Simulation summary

compound; space group; system; method; calculated minimum direct energy gap [eV]
Ge3SiO8; C2; +3% uniaxial strain along [100]; GLLB-SC; 6.529